{"formula": "SiO2(101) (α-cristobalite, 4.9 single silanols/nm²)", "case": "band of the bend of OH bonded to C and Hf (the lower in wavenumber of 2 such; one mode per cell) at the reacting site after the step O-HfCl3* + glycol → O-HfCl2(OCH2CH2OH)* + HCl (earlier: HfCl4 binds at O-H and loses Cl as HCl), 1.6 nm² cell", "xc": "r2SCAN+rVV10", "remark": "not checked against measurements; the product may have lower forms; less sure, as it couples to atoms that were held", "IIR per cell (E ⊥ surface) [km/mol]": 0.3}